Crystal, System, Method, Remark, Core-level O 1s binding-energy shift (relative to its element's mean in the defect-free film) [eV]
amorphous InGaZnO4, "O atom (neighbours Ga at 1.79 Å (which has 4 O), Zn at 1.98 Å (3 O), In at 2.11 Å (6 O); 3.61 Å from the defect) at an O vacancy holding one H (charge -1; as H on metal; the missing O was bonded to 1 In, 1 Ga and 2 Zn; nearest metals Ga at 2.0 Å, In at 2.1 Å, Zn at 2.3 Å, Zn at 2.4 Å and In at 3.6 Å)", r²SCAN ΔSCF, "not checked against measurements; a learned potential made the glass; it may ionize in a larger cell; metals trap two of the electrons, and in HSE06 such forms are almost never as stable as charge +1; without the cell's charged background, about 0.2 eV higher per unit of positive charge", -0.75